Simulation summary

Al<sub>4</sub>Fe<sub>7</sub>Sn (P-3m1) by HISS => total magnetic moment per atom 1.5 μB per atom
MgMn<sub>6</sub>Se<sub>5</sub>Te<sub>2</sub> (R3m) by r2SCAN meta-GGA => total magnetic moment per atom 2.1 μB per atom
GaGeMn<sub>6</sub> (P4/mmm), (100) in-plane biaxial strain of +2% by GGA-PBEsol => total magnetic moment per atom 0.3 μB per atom
TiNi4 (R-3m) by GGA-PBEsol (remark: doubtful) => total magnetic moment per atom 0.3 μB per atom
Ag<sub>6</sub>Co<sub>3</sub>Cu<sub>6</sub>Ru (Pm), +0.5% strain applied along the [100] axis by GGA-PBEsol => total magnetic moment per atom 0.3 μB per atom
Al<sub>6</sub>LaMn (P4/mmm), constrained to the SrMnAl<sub>6</sub> lattice by r2SCAN meta-GGA => total magnetic moment per atom 0.4 μB per atom
C<sub>4</sub>H<sub>14</sub>Cl<sub>2</sub>CoN<sub>2</sub>O<sub>6</sub> (P2<sub>1</sub>/c) by HISS => total magnetic moment per atom 0.1 μB per atom
Au<sub>3</sub>CoNi<sub>3</sub> (Imm2) by GGA-PBEsol => total magnetic moment per atom 0.4 μB per atom